DFT results

[RPBE-D3//r2SCAN+rVV10] CF4 on the Si(100)-(2×1):H surface, one H on every dimer atom, coverage 0.85 per nm², intact (remark: not checked against measurements): adsorbate binding energy Eb (more negative = stronger binding) = -0.09 eV
[rev-vdW-DF2//r2SCAN+rVV10] hexafluorobutadiene adsorbed on α-cristobalite SiO2(101) with 4.9 Si-CH3 per nm², coverage 0.61 per nm², intact (remark: not checked against measurements; at best metastable, as a reacted form is lower in r2SCAN+rVV10): adsorbate binding energy Eb (more negative = stronger binding) = -0.26 eV
[optB88-vdW//rev-vdW-DF2] MoH2Cp2 adsorbed on Mo(110) precovered with 11.4 NH per nm², 1.75 nm² cell (remark: the same calculation in rev-vdW-DF2 missed its lab check on clean surfaces; it may split as it lands): adsorption energy ΔE_ads (exothermic negative) = -0.96 eV
[ωB97M-V//r2SCAN+rVV10] TMCS adsorbed on a bare InP(110) surface, coverage 0.68 per nm², intact (remark: the same calculation in r2SCAN+rVV10 missed its lab check): adsorbate binding energy Eb (more negative = stronger binding) = -0.77 eV
[ωB97M-V//r2SCAN+rVV10] HNMe2 adsorbed on bare hexagonal La2O3(0001), coverage 0.83 per nm², intact: adsorbate binding energy Eb (more negative = stronger binding) = -0.92 eV
[HSE06-D3//r2SCAN+rVV10] N2 adsorbed on fluorinated β-Ga2O3(010), with 2.9 terminal F and 8.7 bridging F per nm², coverage 0.73 per nm², intact (remark: not checked against measurements; the surface is metastable, as it has a lower form): adsorbate binding energy Eb (more negative = stronger binding) = -0.34 eV
[rev-vdW-DF2//r2SCAN+rVV10] ZrCl4(ads) on bare monoclinic-phase HfO2(001), coverage 0.95 per nm², intact (remark: not checked against measurements; partly dissociated, with a bond stretched by over 18%; the surface is metastable, as it has a lower form; a bond of the surface opens): adsorbate binding energy Eb (more negative = stronger binding) = -3.67 eV
[HSE06-D3//r2SCAN+rVV10] RuO4 adsorbed on hydroxylated wurtzite ZnO(10-10), with 3.0 terminal OH, 3.0 bridging OH and 3.0 H2O per nm², coverage 0.75 per nm², intact (remark: not checked against measurements): adsorbate binding energy Eb (more negative = stronger binding) = -0.55 eV
[r2SCAN+rVV10//rev-vdW-DF2] AlI3 adsorbed on the Cl-precovered (7.8 nm⁻²), Al/Ir-terminated IrAl(110) surface, 1.02 nm² cell (remark: the same calculation in rev-vdW-DF2 missed its lab check on clean surfaces; the layer rearranges into a higher form than its reference, and a lower one may exist): adsorption energy ΔE_ads (exothermic negative) = -0.96 eV
[rev-vdW-DF2] RuO4 on NH/Ru(0001) at a precoverage of 5.9 NH/nm², 1.02 nm² cell (remark: this method missed its lab check on clean surfaces; an adsorbed state may be short-lived): adsorption energy ΔE_ads (exothermic negative) = -4.07 eV
[rev-vdW-DF2] CO2* on Si-terminated NiSi2(111) (remark: this method missed its lab check): adsorption energy ΔE_ads (exothermic negative) = -0.27 eV, E_f [H2O(g)/CH4(g)/H2(g) reference] = 1.71 eV
[rev-vdW-DF2] otherwise bare (001) surface of tetragonal β-Mo2N-type W2N with adsorbed HF, coverage 0.68 per nm², intact (remark: the same calculation in r2SCAN+rVV10 missed its lab check; the surface is metastable, as it has a lower form; at best metastable, as a reacted form is lower in r2SCAN+rVV10): adsorbate binding energy Eb (more negative = stronger binding) = -0.50 eV
[rev-vdW-DF2] AlH3(NMe3) adsorbed on bare NiAl(110), coverage 1.08 per nm², intact (remark: the same calculation in r2SCAN+rVV10 missed its lab check): adsorbate binding energy Eb (more negative = stronger binding) = -1.94 eV
[r2SCAN+rVV10] O2 adsorbed on fluorinated rutile SnO2(110), with 4.7 terminal F and 4.7 bridging F per nm², coverage 0.78 per nm², intact (remark: not checked against measurements; the gap nearly closes, so it's sensitive to the cell and method; depends on the slab's thickness): adsorbate binding energy Eb (more negative = stronger binding) = -0.16 eV
[rev-vdW-DF2] TaCl3* on Si-terminated TaSi2(10-12) (remark: this method missed its lab check; the surface itself rearranges): adsorption energy ΔE_ads (exothermic negative) = -4.31 eV, formation energy E_f with respect to solid tantalum and gaseous HCl and H2 = -4.21 eV
[RPBE//rev-vdW-DF2] Mo(N(CH3)2)4 adsorbed on Si-terminated tetragonal MoSi2(112) precovered with 6.1 Cl per nm², 1.65 nm² cell (remark: the same calculation in rev-vdW-DF2 missed its lab check on clean surfaces; the surface itself rearranges; includes a transfer of charge that depends on the cell, and is probably overstated; the search may have missed a lower arrangement of the layer; may include a further rebuilding of the surface): adsorption energy ΔE_ads (exothermic negative) = -0.49 eV